{"compound": "AlGa₃SbAs₃", "space_group": "No. 156", "method": "LDA", "remark": "doubtful: it includes the strain energy of another functional's geometry", "formation energy from the elements [eV atom⁻¹]": -0.27}
{"compound": "tungsten monophosphide", "space_group": "No. 194", "system": "wurtzite starting geometry", "method": "HSE06", "remark": "doubtful: it includes the strain energy of another functional's geometry", "formation energy from the elements [eV atom⁻¹]": 0.36}
{"compound": "CrV₃B₂", "space_group": "No. 42", "method": "PET-OMat-S (machine-learned potential)", "formation energy from the elements [eV atom⁻¹]": -0.50}
{"compound": "Mg4IrAuIn2", "space_group": "P-6m2", "method": "r2SCAN", "formation energy from the elements [eV atom⁻¹]": -0.38}
{"compound": "AlZnRh₂", "space_group": "No. 123", "method": "LDA", "formation energy from the elements [eV atom⁻¹]": -0.83}
{"compound": "TiAsH", "space_group": "No. 216", "method": "BLYP", "formation energy from the elements [eV atom⁻¹]": -0.06}
{"compound": "CuAg₂GeS₄", "space_group": "No. 82", "method": "vdW-DF2", "formation energy from the elements [eV atom⁻¹]": -0.36}
{"compound": "AgPd", "space_group": "No. 227", "method": "PET-OMAD-S (machine-learned potential)", "formation energy from the elements [eV atom⁻¹]": -0.04}